Simulation summary

[mBEEF] B1 strontium oxide, +2.25% [001] uniaxial strain: E(ε) − E(0) = 3.177 meV/atom, σ (uniaxial, tension positive) = 2.821 GPa
[GGA-PBEsol] Bi1 F6 Hg1 Li1 (space group P3), +1% [0001] uniaxial strain: E(ε) − E(0) = 0.299 meV/atom, σ (uniaxial, tension positive) = 0.778 GPa